r2SCAN+rVV10 gives HfMg5 [P2/m] an atomic volume of 21.7 Å³ per atom.
r2SCAN+D3(BJ)-ATM gives TiPt2S2Se4 [P3m1] (remark: doubtful: so small a gap may close between the k-points) a calculated Eg of 0.03 eV.
M06-SX predicts that BaSi2 [P6/mmm] (-1% equibiaxial strain in (11-20)) has a calculated Eg of 0.00 eV. As measured, unstrained BaSi2 (orthorhombic BaSi2 type, Pnma) has a band gap of 1.3 eV (300 K, indirect).
DFT-HSE06 gives Ti6Ga2O [Fm-3m] a calculated Eg of 0.40 eV.
SevenNet-l3i5 (machine-learned potential) gives Sc2CrN3 [I4/mmm] (on the lattice of Sc2TiN3) (remark: without LO-TO splitting) a highest optical phonon frequency at Γ of 586 cm⁻¹.
AM05 gives ordered Y3ZnAl0.5In1.5 [I4mm] an electronic DOS in a window of about ±0.4 eV centered on the Fermi energy of 0.633 states/eV per atom.
DFT-PBEsol gives La4SnSe3 [I4/mmm] (under uniaxial strain of +1.6% in the [100] direction) a lowest optical phonon frequency at Γ (imaginary shown as negative) of 63.95 cm⁻¹.
DFT-r2SCAN predicts that ordered Sn0.5Ge2Si0.5N4 [R3m] has a lattice parameter along the a axis of 5.843 Å, a cell length c of 14.43 Å, a ρ of 6.413 g cm⁻³ and an average nearest-neighbor distance ⟨dNN⟩ of 1.898 Å.
DFT-r2SCAN gives Lu2SSe2 [Immm] a calculated minimum direct energy gap of 1.825 eV.
DFT-PBEsol predicts that Si3C [P3m1] (at 3 gigapascals) (remark: doubtful: the cell's symmetry or starting geometry may have kept it from a lower structure) has an electronic DOS in a window of about ±0.4 eV centered on the Fermi energy of 0.269 states/eV per atom.
DFT-r2SCAN predicts that ordered Mg0.5Zn0.5O [R3m] (+3.6% equibiaxial strain in (10-10)) has an elastic strain energy of 18.62 meV/atom and an average in-plane stress (tensile positive) of 7.024 GPa.
DFT-PBEsol gives TaZr2TiN2 [Amm2] an enthalpy of formation of -1.29 eV atom⁻¹.
MS2 predicts that TiAuGa [F-43m] (-1.2% equibiaxial strain in (001)) has a calculated minimum direct energy gap of 0.912 eV.
DFT-r2SCAN gives ordered Hf0.25Ti0.75O2 [C222] a calculated Eg of 2.68 eV.
DFT-PBEsol gives Cs3SO4Br [P-43m] a calculated minimum direct energy gap of 3.545 eV.
vdW-DF3-opt2 gives RbCsO6 [Cmmm] an atomic volume of 19.2 Å³ per atom.
LDA (VWN) predicts that Rb2PdH6 [Fm-3m] (at 3 gigapascals) has a calculated minimum direct energy gap of 3.094 eV.
DFT-PBEsol gives ordered Hg0.4Cd0.6S0.8Se0.2 [R3m] a G_VRH of 16.16 GPa, a Hill-averaged Young's modulus of 44.39 GPa, a single-crystal elastic constant C11 of 81.57 GPa, a single-crystal elastic constant C12 of 50.59 GPa, a single-crystal elastic constant C13 of 43.02 GPa and a single-crystal elastic constant C33 of 90.99 GPa.
DFT-r2SCAN predicts that ordered In0.25Al0.75P0.75As0.25 [P3m1] (lattice parameters set to GaAl3P3As values) has a static dielectric constant of 9.9.
DFT-r2SCAN gives In2Al2AsBi3 [R3m] (remark: doubtful: two programs disagree under PBEsol; metallic, and in good metals electrons carry most of the heat; the lattice part leaves out scattering by electrons, so may be too high) a mean phonon thermal conductivity κph at a temperature of 300 K of 6.022 W m⁻¹ K⁻¹, a κph(300 K) perpendicular to the c axis of 7.260 W m⁻¹ K⁻¹ and a lattice thermal conductivity (κxx + κyy + κzz)/3 at 300 K with one isotope per element of 6.024 W m⁻¹ K⁻¹.
optB86b-vdW predicts that Mo3Au2 [I4/mmm] has an atomic volume of 16.4 Å³ per atom.
MACE-MPA-0 (machine-learned potential) gives MnPb2 [I4/mcm] (+4.5% [110]/[001] shear strain) a lowest optical phonon frequency at Γ (imaginary shown as negative) of 40.96 cm⁻¹.
DFT-r2SCAN predicts that Cd5ZnSTe5 [P3m1] has an effective mass of electrons of 0.12 m_e.
PET-OMAD-S+D3(BJ) (machine-learned potential) predicts that BiSbS3 [Pmn2_1] has an atomic volume of 22.4 Å³ per atom.